Q: What does DFT (r2SCAN) give for BaCa2Bi3 (Cmmm)?
A: The principal EFG component V_zz at Bi is 108.00 10²¹ V/m², the asymmetry parameter of the electric field gradient at the bismuth site is 0.03 and the ν_NQR of the highest-frequency ²⁰⁹Bi line is 183.7 MHz.